Computed values

| compound | symmetry | theory | result | expt. |
|---|---|---|---|---|
| LaOs3Si2 | P6/mmm, No. 191 | DFT (r2SCAN) | theoretical density 12.51 g/cm3; energy relative to the most stable decomposition products 234 meV atom⁻¹; atomization energy per atom 6.67 eV per atom; D(EF) 0.38 per eV per atom | - |
| ZrBrCl | P21/m, No. 11 | r2SCAN+rVV10 | theoretical density 4.78 g/cm3; energy relative to the most stable decomposition products 42 meV atom⁻¹; atomization energy per atom 4.66 eV per atom | - |
| ScTa4N5 | P63/mmc | DFT (r2SCAN) | theoretical density 12.97 g/cm3; energy relative to the most stable decomposition products 23 meV atom⁻¹; atomization energy per atom 7.52 eV per atom; D(EF) 0.024 per eV per atom | - |
| NaNbB3H | Cmcm | DFT (r2SCAN) | theoretical density 3.67 g/cm3; atomization energy per atom 5.21 eV per atom; D(EF) 0.12 per eV per atom | - |
| triiron nitride (Fe3N) | P6322, No. 182 | DFT (r2SCAN) | theoretical density 7.40 g/cm3; atomization energy per atom 4.69 eV per atom; D(EF) 0.604 per eV per atom | density 7.36 g/cm³ |
| K3Pt4Sn4 | I-43m, No. 217 | DFT (PBE) | theoretical density 7.86 g/cm3; energy relative to the most stable decomposition products -30 meV atom⁻¹; atomization energy per atom 3.85 eV per atom; D(EF) 0.30 per eV per atom | - |
| U2ReH6 | Fm-3m | DFT (PBE) | theoretical density 11.72 g/cm3; energy relative to the most stable decomposition products 130 meV atom⁻¹; atomization energy per atom 3.89 eV per atom; D(EF) 0.47 per eV per atom | - |
| FeO | I41md | r2SCAN+U | theoretical density 5.97 g/cm3; energy relative to the most stable decomposition products 240 meV atom⁻¹ | FeO (wuestite, Fm-3m): density 6 g/cm³ |
| Cu3ZnAsO8 | R-3m, No. 166 | DFT (r2SCAN) | theoretical density 5.69 g/cm3; atomization energy per atom 3.72 eV per atom; D(EF) 0.014 per eV per atom | - |
| TaReOs | Ama2, No. 40 | DFT (PBE) | theoretical density 19.41 g/cm3; energy relative to the most stable decomposition products 295 meV atom⁻¹; atomization energy per atom 8.11 eV per atom; D(EF) 0.88 per eV per atom | - |
| SrAcMnFeO6 | P63/mmc | r2SCAN+U | theoretical density 7.16 g/cm3; energy relative to the most stable decomposition products 14 meV atom⁻¹ | - |
| InCrF6 | R-3 | r2SCAN+U | theoretical density 4.46 g/cm3; energy relative to the most stable decomposition products -3 meV atom⁻¹ | - |
| TlRu2VO8 | C2, No. 5 | DFT (r2SCAN) | theoretical density 5.72 g/cm3; atomization energy per atom 4.94 eV per atom | - |
| Cs2NaLaI6 | Fm-3m, No. 225 | DFT (PBE) | theoretical density 3.91 g/cm3; energy relative to the most stable decomposition products 9 meV atom⁻¹; atomization energy per atom 2.97 eV per atom | Cs2NaLaI6 (elpasolite): density 4.2 g/cm³ (approximate value, Ce-doped) |
| rubidium copper trifluoride (RbCuF3) | P4/mbm, No. 127 | r2SCAN+rVV10 | theoretical density 4.95 g/cm3; energy relative to the most stable decomposition products -48 meV atom⁻¹; atomization energy per atom 3.95 eV per atom | - |
| YZnF5 | I-4m2, No. 119 | DFT (PBE) | theoretical density 3.21 g/cm3; energy relative to the most stable decomposition products 41 meV atom⁻¹; atomization energy per atom 4.88 eV per atom | - |
| AuI2Cl | Cm, No. 8 | r2SCAN+rVV10 | theoretical density 6.21 g/cm3; atomization energy per atom 2.13 eV per atom | - |
| YbTe | Fm-3m | DFT (PBE) | theoretical density 7.98 g/cm3; energy relative to the most stable decomposition products -358 meV atom⁻¹; atomization energy per atom 3.59 eV per atom; D(EF) 0.44 per eV per atom | - |
| Fe4Co3Rh | R-3m, No. 166 | DFT (r2SCAN) | theoretical density 8.71 g/cm3; energy relative to the most stable decomposition products 20 meV atom⁻¹; atomization energy per atom 4.99 eV per atom; D(EF) 0.47 per eV per atom | - |
| ThUHg6 | P4/mmm | DFT (PBE) | theoretical density 13.46 g/cm3; energy relative to the most stable decomposition products 132 meV atom⁻¹; atomization energy per atom 1.70 eV per atom; D(EF) 1.17 per eV per atom | - |
| Cd4OF6 | P-42m | DFT (r2SCAN) | theoretical density 6.23 g/cm3; atomization energy per atom 3.28 eV per atom | - |
| magnesium molybdate (MgMoO4) | F-43m, No. 216 | DFT (r2SCAN) | theoretical density 1.97 g/cm3; energy relative to the most stable decomposition products 69 meV atom⁻¹; atomization energy per atom 5.54 eV per atom | - |
| CaPb3 | Pm-3m, No. 221 | DFT (r2SCAN) | theoretical density 9.26 g/cm3; atomization energy per atom 3.04 eV per atom; D(EF) 0.26 per eV per atom | - |
| PbHfF6 | R-3m, No. 166 | DFT (r2SCAN) | theoretical density 7.23 g/cm3; atomization energy per atom 5.27 eV per atom | - |